Simulation summary

| Crystal | System | Functional | Remark | Areal density of O(film)–Rh(electrode) contacts [per nm²] | Minimum distance between O in the film and Rh in the electrode [Å] | Mean interfacial bond length between film O and electrode Rh [Å] | Areal density of Hf(film)–Rh(electrode) contacts [per nm²] | Minimum distance between Hf in the film and Rh in the electrode [Å] | Mean interfacial bond length between film Hf and electrode Rh [Å] |
|---|---|---|---|---|---|---|---|---|---|
| short-circuited metal-insulator-metal stack of Rh(110), monoclinic P21/c Hf₀.₅Zr₀.₅O₂(001) and Rh(110) | 8 cation planes thick, ordered alloy, clamped to the polar phase's lattice, twofold axis a along the polar phase's long axis, fcc Rh strained to fit the film, abrupt single-domain model, at the wider of its two interfaces | r²SCAN+rVV10 | not checked against measurements | 7.6 | 1.96 | 2.07 | 11.4 | 2.82 | 3.23 |